First-principles data

Task: estimate the HSE06 on r2SCAN geometries result for a Ga atom (bonded to 4 O at 1.81 to 1.92 Å) (the lower in coupling of 2 such) in amorphous InGaZnO<sub>4</sub> quenched at 3 K/ps (defect-free quenched configuration #2) (remark: such values missed their lab check; a learned potential made the glass).
Answer: quadrupole coupling C_Q of ⁷¹Ga -17.2 MHz

Q: What does r2SCAN on r2SCAN+rVV10 geometries give for a substrate-free film of 6 cation layers cut parallel to (10-10) from a wurtzite-type ZnO crystal (P63mc) (2×1 in-plane cell, uptake of 2 HCl per face per 34 Å²) (remark: not checked against measurements)?
A: The surface energy (mean of both faces, relative to the crystal and free HCl at 0 K) is -0.68 J/m2, the energy relative to the bulk wurtzite (P63mc) phase and free HCl at 0 K is -118.4 meV per cation and the energy change from the bare film (per HCl taken up, negative if favorable) is -1.882 eV.

Q: What does optB88-vdW//r2SCAN+rVV10 give for the reaction Ru(tmm)(CO)3 → C7H5O3Ru* + H* (by C-H scission; Ru(tmm)(CO)3 = tricarbonyl(trimethylenemethane)ruthenium) at a full inhibitor layer of ethanol (bound by EtOH → C2H5O* + ½ H2; 5.9 per nm²), less one molecule per cell, on clean (110) surface of molybdenum (slab cell with a surface area of 1.54 nm²) (remark: not checked against measurements; the inhibitors move aside, over an unknown barrier; the reference layer relaxed to a lower form)?
A: The reaction energy (from the separated reactants to the adsorbed products) is -0.20 eV.

Task: estimate the GGA-PBEsol result for Co on C's site in 3C-SiC (space group F-43m) (charge +1, Co relaxed off the site, like an interstitial beside a vacancy) (remark: from a small supercell, whose images affect the defect strongly).
Answer: distance from Co to C (the 3 nearest C among the neighbors of Co and of its starting site) 2.11 Å, distance from Co to Si (the 3 nearest Si among the neighbors of Co and of its starting site) 2.11 Å, distance from Co to Si (the 4th to 6th nearest Si among the neighbors of Co and of its starting site) 2.50 Å and distance from Co to Si (the 7th nearest Si among the neighbors of Co and of its starting site) 3.41 Å

Task: estimate the HSE06-D3(BJ)//r2SCAN+rVV10 result for the reaction In* + 3 F* + 3 Si(CH3)3(OCH3)(g) → In vacancy + In(OCH3)3(g) + 3 SiF(CH3)3(g) at a top In atom (originally bonded to 3 O and 3 F) on fluorinated bixbyite In<sub>2</sub>O<sub>3</sub>(111), F areal density 3.4 × 10¹⁴ cm⁻² (A = 1.78 nm² per surface cell) (remark: r2SCAN+rVV10 missed its lab check on which materials etch).
Answer: overall reaction energy per atom removed 5.65 eV

Q: What does HSE06 on r2SCAN geometries give for a Ga atom (bonded to 5 O at 1.87 to 2.08 Å) in amorphous mixed oxide of indium, gallium and zinc in the atomic proportions 2:2:1 (defect-free quenched configuration #1) (remark: such values missed their lab check; a learned potential made the glass)?
A: The quadrupole coupling C_Q of ⁷¹Ga is 12.5 MHz.

Q: What does PBE0-D3(BJ)//ωB97X-D3(BJ) give for gaseous BaMe2 (name: dimethylbarium) (remark: not checked against measurements)?
A: The vertical ionization energy is 6.67 eV, the adiabatic ionization energy is 6.23 eV, the vertical electron affinity is 0.55 eV, the adiabatic electron affinity is 0.60 eV and the anion vertical detachment energy is 0.61 eV.

Task: estimate the r2SCAN+rVV10 result for the reaction Zr-O + H2 → Zr-H + H-O of one molecule with one Zr-O bond in amorphous ZrO<sub>2</sub> network (scission of a representative 2.02 Å bond, with 7 O around the attacked zirconium and 3 Zr around the leaving oxygen, whose other bonds lie 107° and 145° from it) (remark: this method missed its lab check on reaction energies; a learned potential made the glass; other bonds change too; the search is unsure in glasses with a metal; the attacked bond doesn't fully break).
Answer: reaction energy (from the free gas and the empty glass, negative if favourable) 1.25 eV